Calculated properties

- bare Mo(110), band of the twist of CH2 bonded to C and three Mo (mixed with the antisymmetric deformation of CH3 bonded to C; rock of CH3 bonded to C; one mode per cell) at the reacting site after the step ZnEt2 → ZnEt* + Et*, 1.1 nm² cell: r2SCAN+rVV10 (remark: the product may have lower forms) fraction of the band's vibrational character from the assigned motion 61 %
- (111)-oriented bixbyite In2O3 with a bare surface, Mo atom (bonded to 2 O and 2 Cl, and to O of the surface) of intact adsorbed MoO2Cl2, adsorbate coverage of 0.56 per nm²: HSE06 ΔSCF on r2SCAN+rVV10 geometries (remark: its lab check passed, but had no case like this; its calibration, in a metal, may not carry over; at best metastable, as a reacted form is lower; less sure, as electrons probably drifted into a level that the hole pulls down; functionals disagree widely; less sure for a transition metal in a compound) Mo 3d5/2 core ionization energy (relative to the vacuum level of the surface with no adsorbate, calibrated using one experimental peak) 238.50 eV
- the gas-phase protolysis HfCl4 + CH3CH(CH3)OH → Hf(CH3CH(CH3)O)Cl3 + HCl: r2SCAN-D4//ωB97X-D3(BJ) (remark: the same calculation in ωB97M-V missed its lab check on activation energies; the saddle lies below the separated products) enthalpy of the singlet transition state relative to the separated reactants at 298 K -16.3 kJ/mol
- CuAu-I ordered In0.5Ga0.5As (space group P-4m2), silicon–vacancy defect pair (Si_In–V_In), layer-by-layer In/Ga ordering on (001) in place of the nearly random real alloy, charge q = -1, Cs-symmetric: RPBE at r2SCAN's lattice ⟨d(Si–As)⟩ (defect Si, 4 neighbors, 64-site cell, 1 k-point) 2.435 Å
- hydroxyl-covered hexagonal La2O3(0001) bearing 10.0 OH groups per square nanometer, surface O atom (bonded to 3 La, and to Al of the adsorbate; 0.8 Å below the adsorbate-free surface's top heavy atom) beside the adsorbed product of the step O-AlEt2* + H2O → O-AlEt(OH)* + C2H6 (earlier: AlEt3 monomer binds at O-H and loses Et as C2H6), adsorbate coverage of 0.83 per nm²: r2SCAN ΔSCF on r2SCAN+rVV10 geometries (remark: its lab check passed, but had no case like this; one of several forms of this termination; the surface is metastable, as it has a lower form; the product may have lower forms; a little less sure, as it converged slowly) O 1s core ionization energy (relative to the vacuum level of the surface with no adsorbate, calibrated using one experimental peak) 532.88 eV
- Cl adatom on Ni-terminated δ-Ni2Si(100) (b < a < c setting) with 5.7 I nm⁻² preadsorbed, A = 1.05 nm²: RPBE//rev-vdW-DF2 (remark: the same calculation in rev-vdW-DF2 missed its lab check on clean surfaces) adsorption energy E_ads (negative = bound) -2.27 eV, change in E_ads with respect to the pristine surface (positive = less strongly bound) 0.81 eV
- Mo interstitial in a-Hf2Si2O5N2, charge state q = 0, arithmetic mean over cells: PBEsol on r2SCAN geometries (remark: not checked against measurements; a learned potential made the glass) E_m for migration 10 Å away from the lowest-energy site 2.76 eV
- GaN(10-10), with one OH on each top Ga and one H on each top N, after adsorbing 6.1 HF per nm², 0.99 nm² cell: RPBE//r2SCAN+rVV10 (remark: a rebuilt layer, which a real surface needn't reach) shift of the vacuum level from the unmodified surface, relative to the potential deep in the slab -0.55 eV